{"formula": "orthorhombic strontium thiogallate", "sg": "No. 70", "xc": "B3LYP", "remark": "of the electrons alone, at long wavelengths", "refractive index (RI)": 2.14, "optical birefringence": 0.221}